Computed values

Task: estimate the r2SCAN+rVV10 result for neutral V_{Ni} in Fe₂Ni (space group I4/mmm, No. 139) (under -0.5% of biaxial strain in the (001) plane, 27-atom cell).
Answer: DOS within ~0.4 eV of EF 0.609 states/eV per atom, spin polarisation of the electronic states near the Fermi level -53.05 %, net magnetic moment of the simulation cell (spin only) 53.2 Bohr magnetons and highest spin moment of any atom 2.721 Bohr magnetons